Simulation summary

crystal; symmetry; system; functional; remark; result
h-BN; P63/mmc; Al(B)-B(N) complex, at the measured lattice, charge -1, spin 1/2, about Cs symmetry, nucleus: B with 2 N at 1.46 Å and 1 B at 1.62 Å, 1.62 Å from the atom with the most spin, mean of 2 alike; hybrid DFT (HSE06); in a test radical the isotropic part was over 25% off the all-electron value; "smallest-magnitude principal value of the ¹¹B hyperfine tensor -9.66 MHz; intermediate-magnitude principal value of A(¹¹B) -21.5 MHz; largest-magnitude principal value of A(¹¹B) -24.1 MHz; core contribution to A_iso(¹¹B) -2.20 MHz"
MoN; Pnma; dissolved Be, rich limits set by the pure elements or spontaneous vacancies, ignoring other compounds; PBEsol on r2SCAN geometries; "the same calculation in r2SCAN missed its lab check; the perfect host can distort, which makes this less sure; this route is in doubt"; "Q (V_Mo mechanism, equilibrium, Mo-rich, from the most stable site) 3.31 eV; N-rich equilibrium activation enthalpy of diffusion via V_Mo, with its most stable site as the zero of energy 2.24 eV"
argutite (GeO2); -; V(Ge) center, N↑ − N↓ equivalent to 2 μB at q = 0 and 1 μB at q = -1; DFT (r2SCAN); "the same atoms are lower as another defect; the spin is unsure; from an extrapolated curve; such barriers missed their lab check, and real ones can be far lower"; classical h⁺ capture barrier (CCD curve crossing, q_initial = -1) 0.00 eV
fluorine incorporated in place of oxygen in an amorphous oxide of In, Ga and Zn in the atomic ratio 1:3:2; -; on a threefold-coordinated O site with Ga neighbors at 1.85, 1.87 and 1.89 Å in the pristine host; HISS; "a learned potential made the glass; not checked against measurements; one site in one model; one of its charges may have a lower form; the ion has left its site, so it's more like an interstitial near a neutral vacancy"; E_CBM - E(1+/1-) 0.06 eV
a-Si3N4 with 4.3 NH2 sites/nm² and 4.3 NH sites/nm²; -; "band of the antisymmetric Si-C stretch of CH3 bonded to Si (mixed with the rock of CH3 bonded to Si; the lower in wavenumber of 2 such; 2 modes per cell) at the reacting site after the step N-H* + SiMe3(NMe2) → N-SiMe3* + HNMe2, 1.2 nm² supercell"; rev-vdW-DF2; "not checked against measurements; one small patch, and a learned potential made the glass; the product may have lower forms"; integrated IR absorption intensity per cell, polarised along the surface normal 7.0 km/mol
hexagonal HfB2; P6/mmm; H trapped at a vacancy of B; DFT (r2SCAN); not checked against measurements; "log10 of the vacancy concentration per host atom required to trap 50% of the H at 100 °C -27.7; log10 of the vacancy concentration per host atom required to trap 50% of the H at 400 °C -15.8; log10 of the vacancy concentration per host atom required to trap 50% of the H at 800 °C -10.3"
the aqueous cleavage of the Si-Si bond of Si(OH)-Si at a corner of a ten-atom cage cut from silicon and capped with H, as on a (111) face (a cluster model of silicon) by acid hydrolysis with H3O⁺; -; 3 further explicit waters, etchant at 1 mol/L, direct path with no adduct; ωB97M-V/C-PCM//B3LYP-D4; "this method missed its lab check; the change with temperature is unreliable; probably too high, as the hydronium must stay beside the bond"; "log10(k_Eyring/s⁻¹) per bond at 80 °C with 1 mol/L etchant -15.1; log10(k_Eyring/s⁻¹) per bond at 160 °C with 1 mol/L etchant -12.0"
HfZrO4; Pc; C(O)-La(Hf) complex, polar orthorhombic phase, Hf and Zr in alternate (001) planes, charge 0, spin 1/2, on the O site with 2 Hf and 2 Zr at a mean 2.19 Å, about C1 symmetry, nucleus: Zr with 7 O at 2.00 to 2.58 Å and 1 C at 2.15 Å, 2.15 Å from the atom with the most spin; r2SCAN on HSE06 geometries; "this charge is never the stable one; the sign means little, as η is near 1"; quadrupole interaction constant eQV_zz/h for zirconium-91 -38.6 MHz
m-phase HfO2(001) on an amorphous SiO2 layer; -; "Hf atom (bonded to 6 O at 1.92 to 2.35 Å; 3.4 Å from the defect's centre; 1.2 Å into the monoclinic HfO2 from the interface) at an O vacancy (charge 0; 3.4 Å into the monoclinic HfO2 from the interface) in a stack"; r2SCAN ΔSCF on HSE06 geometries; "atoms' shifts narrowly missed their lab check; one small model of the interface; the frozen core made Hf's shifts 21% too large in test molecules"; Hf 4f XPS peak shift on the binding-energy scale, measured from the mean position inside the defect-free monoclinic-phase HfO2 -0.30 eV
Sn–N bond cleavage in SnF3-NHSn(OH)3 (a cluster model of an oxidized tin nitride surface) by HF2⁻ in aqueous solution; -; pathway with the entering group first bound to the metal, at 1 M etchant with 3 more explicit waters; r2SCAN-D4/SMD//B3LYP-D4; "this method missed its lab check; includes the metal's uptake of water; the metal may hold too few waters; forms with a further bridge, which can be much lower, were left out"; G_rel of the product complex (25 °C, reference: infinitely separated reactants) -272.3 kJ/mol
amorphous In-Zn-O with In:Zn = 5:1; -; "O atom (bonded to 1 In and 3 Zn; 2.61 Å from the defect) at an O vacancy holding one H (charge -1; as H on metal; the missing O was bonded to 3 In; nearest metals In at 1.9 Å, In at 2.0 Å, In at 3.4 Å, In at 3.5 Å and Zn at 3.5 Å)"; DFT (r2SCAN); "not checked against measurements; a learned potential made the glass; it may ionize in a larger cell; metals trap two of the electrons, and in HSE06 such forms are almost never as stable as charge +1; without the cell's charged background, about 0.2 eV higher per unit of positive charge; with the core hole its sign may differ"; "initial-state O 1s core-level shift (CLS) from the mean O binding energy in the defect-free film -0.14 eV; initial-state O 1s core-level binding energy shift relative to the same atom in the defect-free structure 0.05 eV"
gaseous SbMe2(NHtBu); -; name: (tert-butylamido)dimethylantimony; G0W0@ωB97X-D3(BJ)//ωB97X-D3(BJ); -; ionisation energy of occupied level 1, counted from the highest, degenerate levels grouped 8.6 eV